Crystal; Case; Functional; Average Z*_Born(Se) for directions perpendicular to c [e]; Z*33(Se), mean, with axis 3 along c [e]
wurtzite Zn0.67Mg0.33O with Se on 2.08% of the anion sites; stress-free, one quasi-random Zn32Mg16O47Se cell; r2SCAN+rVV10; -1.29; -1.46